crystal	case	functional	nonlocal dispersion component of E_ads [eV]
XeF₂ on the 0.5 ML threefold-O (2×1) precovered W(110) surface	coverage 0.88 per nm², reacted: split into Xe (unbound) and 2 × F (on W), 2 Xe-F bonds opened	r2SCAN+rVV10	-0.36